Computed values

Q: What does r²SCAN, Reuss's bound at 300 K give for TaFeCo4 (#156)?
A: The r2SCAN Reuss-averaged bulk modulus at 300 K is 197.6 GPa.

Q: What does r²SCAN+rVV10 give for Ag7CuI8 (#216) (element: Ag)?
A: The minimum r2SCAN+vdW frequency of the Γ-point optical and cell-doubling zone-boundary phonons is 11 cm^-1.

Q: What does PBEsol give for Ti7Ta3C8 (#6)?
A: The ρ_calc is 8.11 g/cm^3, the formation energy with respect to competing phases is 35 meV atom⁻¹ and the density of states at the Fermi energy is 0.245 per eV per atom.

Q: What does HSE06 give for SnTa2TeO10 (P1) (temperature: 300)?
A: The largest principal value of the lattice thermal conductivity tensor at 300 K (HSE06, phonon BTE) is 14.69 W m-1 K-1, the average isotopically pure lattice thermal conductivity at 300 K (BTE, HSE06) is 11.65 W m-1 K-1, the HSE06-BTE ratio of four-phonon to total scattering for heat-conducting modes at T = 300 K is 3.0 %, the mean free path above which phonons carry half of the heat at 300 K (Boltzmann transport, HSE06) is 77.1 nm, the a-axis lattice thermal conductivity at 300 K (BTE, HSE06) is 9.93 W m-1 K-1 and the κph,b (300 K, HSE06 BTE) is 9.68 W m-1 K-1.

Q: What does r²SCAN+rVV10 give for Sr2MgBi2 (#36)?
A: The net magnetic moment μ is 0.00 μB per atom.

Q: What does r2SCAN give for the (10-12) facet of ReRuOsB6 (#164)?
A: The workfunction is 5.14 eV.

Q: What does r2SCAN give for the (001) facet of Zr6Re2Os (#63)?
A: The workfunction is 4.07 eV.

Q: What does Boltzmann equation in r²SCAN+rVV10 give for MgCdCl4 (P2/m) (temperature: 300)?
A: The mean κ_lat at T = 300 K obtained by solving the phonon Boltzmann equation with r2SCAN force constants is 2.88 W m-1 K-1, the vdW-corrected r2SCAN phonon thermal conductivity κph in the direction of poorest heat conduction at 300 K is 0.94 W m-1 K-1, the κph anisotropy ratio (max/min, 300 K, r2SCAN-BTE) is 4.72, the mean relative phonon linewidth at 300 K (dispersion-corrected r2SCAN) is 3.7 % and the off-diagonal fraction κOD/κL at 300 K (BTE, r2SCAN) is 5.98 %.

Q: What does r²SCAN+U give for Hg2Ni3TeO8 (#13)?
A: The calculated minimum direct band gap is 1.34 eV.

Q: What does HSE06 give for BaAgTiNbO6 (#216)?
A: The electronic dielectric constant is 5.66, the wavenumber of the lowest optical phonon at the Γ point is -214 cm^-1 and the highest zone-centre vibrational frequency including the LO shift is 856 cm^-1.

Q: What does r²SCAN+rVV10 give for the (10-13) facet of TlIn2I3 (#164)?
A: The surface energy σ is 0.25 J/m².

Q: What does r2SCAN give for In3Se2S2 (#74)?
A: The ρ_calc is 5.21 g/cm^3, the formation energy with respect to competing phases is 83 meV atom⁻¹, the atomisation energy per atom is 3.24 eV/atom and the density of states at the Fermi energy is 0.32 per eV per atom.

Task: estimate the HSE06 with independent particles result for ZnAl2Te4 (#112).
Answer: ε∞ (HSE06-IPA) 6.93 and linear absorption coefficient at a wavelength of 193 nm from HSE06 hybrid-functional bands 154.88 per μm

Q: What does G0W0@r²SCAN give for Lu3ZrN4 (#12)?
A: The G0W0 electron lifetime at 2 eV is 5.4 fs, the electron inelastic mean free path λ at 2 eV in the G0W0 approximation is 2.8 nm and the electron inelastic mean free path λ at 5 eV in the G0W0 approximation is 0.8 nm.

Q: What does vdW-DF-cx give for BeNH (#129)?
A: The formation energy from the elements is -0.84 eV/atom.

Task: estimate the r2SCAN result for Rh2O3 (#167).
Answer: ρ_calc 7.96 g/cm^3, formation energy with respect to competing phases 7 meV atom⁻¹ and atomisation energy per atom 4.75 eV/atom
In experiments on Rh2O3 (R-3c), the density is 8.2 g/cm³ (rhombohedral).